Task: estimate the DFT (r2SCAN) result for F_{i}–Ga_{Si} in 4H-SiC in P6_3mc (4H polytype, charge 0, Cs symmetry, atom: the defect's F, with 1 C and 1 Ga as neighbours).
Answer: maximum eigenvalue of the atom's 3×3 on-site Hessian block (all other atoms frozen) 40.3 eV/Å², self-force constant along the middle principal axis with the rest of the lattice frozen 7.00 eV/Å² and on-site force constant along the softest direction (all other atoms fixed) 2.19 eV/Å²

Task: estimate the DFT (r2SCAN) result for Al_{La}–Al_{La} in A-type La2O3 (charge 0, Ci but nearly C2h symmetry, atom: one of the defect's two Al, with 4 O and 1 Al as neighbours).
Answer: maximum eigenvalue of the atom's 3×3 on-site Hessian block (all other atoms frozen) 28.8 eV/Å², self-force constant along the middle principal axis with the rest of the lattice frozen 27.5 eV/Å² and on-site force constant along the softest direction (all other atoms fixed) 16.3 eV/Å²

Task: estimate the DFT (r2SCAN) result for B_{Al}–B_{Al} in wurtzite AlN (charge +1, C1 symmetry, atom: the defect's B with the longer distance to its nearest N, with 4 N as neighbours).
Answer: maximum eigenvalue of the atom's 3×3 on-site Hessian block (all other atoms frozen) 20.2 eV/Å², self-force constant along the middle principal axis with the rest of the lattice frozen 16.7 eV/Å² and on-site force constant along the softest direction (all other atoms fixed) 13.2 eV/Å²